First-principles data

cubic antiperovskite Sr3BiN by r2SCAN+rVV10 → net moment 0.00 μB per atom
hexagonal Sc6In2N5 in P6_3/mmc by r²SCAN → net moment 0.00 μB per atom
monoclinic Mg3B2N4 in P2/c by HSE06 → net moment 0.00 μB per atom
cubic Os3Ge3As4 in Im-3m by r2SCAN+rVV10 → net moment 0.00 μB per atom
orthorhombic LiMg2Al9Sb8Te4 in I222 by r2SCAN+rVV10 → net moment 0.00 μB per atom
hexagonal Nb3Fe3Al2 in P6_3/mmc by r²SCAN → net moment 0.34 μB per atom
monoclinic Ba3BiO5 in P2_1 by r2SCAN+rVV10 → net moment 0.00 μB per atom
monoclinic Na6BiTaO8 in P2 by HSE06 → net moment 0.00 μB per atom